formula; space group; method; electronic DOS in a window of about ±0.2 eV centered on the Fermi energy [states/eV per atom]; DOS spin polarization near E_F [%]; maximum local spin moment [Bohr magnetons]
Sc2NiInO6; R3; r2SCAN+rVV10; 0.335; 100; 0.995